Calculated properties

| Formula | Space group | System | Theory | Remark | Result | lab value |
|---|---|---|---|---|---|---|
| chalcopyrite cadmium silicon arsenide | - | ruthenium at the cadmium position (RuCd), 1 in every 10 substituted | r2SCAN+D3(BJ) | - | computed max. energy gap near EF 0.297 eV; computed gap between the highest occupied and lowest unoccupied levels 0.297 eV | undoped CdSiAs2 (chalcopyrite, I-42d): band gap = 1.55 eV |
| Ga2Al3As4Sb | Imm2 | - | DD-RSH-CAM+SOC | - | computed max. energy gap near EF 1.396 eV; computed gap between the highest occupied and lowest unoccupied levels 1.396 eV | - |
| reidite (zirconium silicate) | - | iridium at the silicon position (IrSi), 12.5% Ir-doped | HSE06 hybrid DFT | doubtful | computed max. energy gap near EF 1.799 eV | undoped ZrSiO4 (body-centred tetragonal, I41/amd): band gap = 6.5 eV (approximate experimental value) |
| WMo3Se7Te | Pm | neutral tungsten antisite on the molybdenum site (WMo) (next to 6 Se), calculated in a cell of 24 atoms | GFN1-xTB (tight binding) | doubtful: it relaxed to a cell whose proportions differ from the given one's by over 8% | computed max. energy gap near EF 0.969 eV; computed gap between the highest occupied and lowest unoccupied levels 0.969 eV | - |
| In4Ga3P7 | R3m | silicon at the phosphorus position (SiP) (site 7 of 7), 1 in every 21 substituted | r2SCAN meta-GGA | - | computed max. energy gap near EF 0.668 eV; computed gap between the highest occupied and lowest unoccupied levels 0.000 eV | - |
| 2H delafossite copper aluminum oxide | - | - | r2SCAN+rVV10 | - | computed max. energy gap near EF 2.264 eV; computed gap between the highest occupied and lowest unoccupied levels 2.264 eV | - |
| copper selenate | C2/c | neutral selenium vacancy (VSe), calculated in a cell of 36 atoms | DFT (PBEsol) | - | computed max. energy gap near EF 1.155 eV; computed gap between the highest occupied and lowest unoccupied levels 0.450 eV | - |
| magnesium boron nitride | P6_3/mmc | antimony at the boron position (SbB), 1 in every 6 substituted | DD-RSH-CAM | - | computed max. energy gap near EF 2.981 eV; computed gap between the highest occupied and lowest unoccupied levels 2.981 eV | - |